Computed values

Task: estimate the r2SCAN result for rock-salt cadmium telluride (Fm-3m) (-0.75% biaxial strain in the (110) plane).
Answer: density of states N(E) averaged over approximately EF ± 0.2 eV 0.408 states/eV per atom, ⟨vF⟩ 5.094 10⁵ m/s, total energy per atom referenced to zero strain 1.017 meV per atom and average in-plane stress (tensile positive) -0.651 GPa

Q: What does MVS give for TaNb2Si6 (I212121) (I212121 order with 33% unlike pairs)?
A: The density of states N(E) averaged over approximately EF ± 0.4 eV is 0.277 states/eV per atom.

Q: What does MGGAC give for Ba3As2Sb (P-62m)?
A: The calculated lowest direct band-gap energy E_dir is 1.129 eV.

Q: What does HSE06 give for HgS (mercury sulfide) (R3m) (remark: doubtful: it includes the strain energy of another functional's geometry)?
A: The E_form is -0.21 eV per atom.
In experiments on HgS (P3121), the formation enthalpy is -58.2 kJ/mol (298 K, red form).